CaRh3B2 (P6/mmm, #191), for T = 600 K by DFT-r2SCAN → median free path (heat carriers) 12 nm, median speed (heat carriers) 3.2 km/s, median lifetime (heat carriers) 4.4 ps